Computed values

YCo3B2 [P6/mmm], neutral Co-on-B antisite, 36-atom cell / SCAN / density of states within about 0.4 eV of the Fermi energy: 0.526 states/eV per atom / spin polarisation in the vicinity of the Fermi level: -27.44 % / total spin moment per cell: 7.383 μ_B / largest local magnetic moment (spin contribution): 1.985 μ_B
MoPdS$_{6}$Ti [Cm, monoclinic], Sb substituting for S (site 4 of 6), 1 in every 18 substituted / PBE+D3(BJ) / density of states within about 0.4 eV of the Fermi energy: 0.310 states/eV per atom
CGe$_{2}$Si$_{2}$ [R3m, rhombohedral], Ga substituting for Si (site 1 of 4), 8.33% Ga substitution / r²SCAN / density of states within about 0.4 eV of the Fermi energy: 0.139 states/eV per atom
Nb$_{6}$Sn$_{6}$Y [P6/mmm, hexagonal] / PW91 / density of states within about 0.4 eV of the Fermi energy: 0.439 states/eV per atom
Al$_{2}$MnNi [P4/mmm, tetragonal], neutral Mn antisite on the Ni site, 32 atoms per supercell / r2SCAN+rVV10 / density of states within about 0.4 eV of the Fermi energy: 0.521 states/eV per atom / spin polarisation in the vicinity of the Fermi level: -11.41 % / total spin moment per cell: 24.1 μ_B / largest local magnetic moment (spin contribution): 2.870 μ_B
C$_{2}$SiW [R3m, rhombohedral] / PBE / density of states within about 0.4 eV of the Fermi energy: 0.403 states/eV per atom
cubic Mg$_{2}$Sn, neutral Mg self-interstitial, 24 atoms per supercell / PBEsol / density of states within about 0.4 eV of the Fermi energy: 0.190 states/eV per atom
CrLiRu$_{2}$ [Fm$\bar{3}$m, cubic], Ni substituting for Ru, 1 in every 16 substituted / r²SCAN / density of states within about 0.4 eV of the Fermi energy: 0.671 states/eV per atom